Simulation summary

rhombohedral MnTiF₆ (space group R3̄, rhombohedral) by r2SCAN+U → density 3.23 g/cm³, energy above competing phases -68 meV/atom; vs experiment: MnTiF6 (VF3 type, R-3c): density 3.09 g/cm³ (powder, X-ray density)
rhombohedral Al₃Cr₅O₁₂ (space group R3, rhombohedral) by r2SCAN+U → density 4.78 g/cm³
hexagonal Na₂Nb₃O₆ (space group P6̄2m, hexagonal) by DFT-r2SCAN → density 5.17 g/cm³, cohesive energy 6.01 eV/atom, states at Fermi level 0.26 per eV per atom
rhombohedral KNbO₃ (space group R3m, rhombohedral) by r2SCAN+rVV10 → density 4.65 g/cm³, cohesive energy 6.08 eV/atom; vs experiment: KNbO3 (Amm2): density 4.59 g/cm³ (298 K)
tetragonal Cs₂NiPdF₆ (space group P4/mmm, tetragonal) by r2SCAN+U → density 5.78 g/cm³, energy above competing phases 28 meV/atom
hexagonal CsVI₃ (space group P6₃/mmc, hexagonal) by r2SCAN+U → density 4.62 g/cm³, energy above competing phases -30 meV/atom
cubic Cs₂HgFe(CN)₆ (space group Fm3̄m, cubic) by r2SCAN+rVV10 → density 3.61 g/cm³, energy above competing phases 177 meV/atom, cohesive energy 5.18 eV/atom
Mn3Si (space group P63/mmc) by DFT-r2SCAN → density 6.36 g/cm³, cohesive energy 3.80 eV/atom, states at Fermi level 0.49 per eV per atom; vs experiment: Mn3Si (β): density 6.6 g/cm³ (phase stable above 600°, X-ray)